DFT results

Si(111):H with one H on every atop site, band of the bend of SiH bonded to three Si (10 modes per cell) at the reacting site before the step Si-H* + SiMe3(NMe2) → Si-SiMe3* + HNMe2, 1.2 nm² cell; rev-vdW-DF2 (remark: not checked against measurements); infrared intensity (per cell, field normal to the surface): 0.0 km/mol
(101) surface of α-cristobalite SiO<sub>2</sub> with 4.9 Q³ silanols/nm², band of the twist of CH2 bonded to C and Si (mixed with the rock of CH3 bonded to C; the higher in wavenumber of 2 such; one mode per cell) at the reacting site after the step O-H* + Si(nPr)Cl3 → O-Si(nPr)Cl2* + HCl, 1.6 nm² cell; r2SCAN+rVV10 (remark: not checked against measurements; the product may have lower forms); infrared intensity (per cell, field normal to the surface): 0.4 km/mol